Calculated properties

Within DFT (PBEsol), Ba6HfO8 (Fm-3m) is found to have a cell volume per atom of 20.2 Å^3/atom. Within r2SCAN meta-GGA, Cd₄P₇Te (P1) (pair in the middle configuration) is found to have a lattice constant a of 7.744 Å, a unit-cell parameter b of 7.568 Å, a length of lattice vector c of 10.30 Å and a closest separation of the Te atom pair of 3.776 Å. A sulfur atom occupying a boron lattice site (S_B) in AlB2-type TiB₂ (1 of 16 replaced) was studied in TM, where its density of states N(E) averaged over approximately EF ± 0.4 eV equals 0.265 states/eV per atom. Within BEEF-vdW, a selenium atom occupying a ruthenium lattice site (Se_Ru) in Ru₂Ca₂O₇ (I4₁/amd) (1 of 8 replaced) is found to have a density of states N(E) averaged over approximately EF ± 0.4 eV of 0.710 states/eV per atom. Within HSE06 hybrid DFT, Zn₁₂Si₅GeO₂₄ (P1) (remark: doubtful: it includes the strain energy of another functional's geometry) is found to have a formation energy from the elements of -2.09 eV/atom. Within r2SCAN meta-GGA, Ni2ZnSn2Pb2 (Cm) is found to have a density of states N(E) averaged over approximately EF ± 0.4 eV of 0.411 states/eV per atom and an energy of mixing ΔE_mix (reference states: Ni₂ZnSn₄ and Ni₂ZnPb₄, both in space group R-3m) of 22.48 meV atom⁻¹. A lithium atom occupying a copper lattice site (Li_Cu) (site 1 of 3) in AlCu₃Ca₄ (Pmm2) (1 of 12 replaced) was studied in DFT (PBEsol), where its density of states N(E) averaged over approximately EF ± 0.4 eV equals 0.679 states/eV per atom. Cu₄Ag₅ (Fmm2) was studied in PET-OMat-S (machine-learned potential), where its lowest Γ-point phonon frequency excluding acoustic modes (imaginary reported as negative) equals 64.22 1/cm.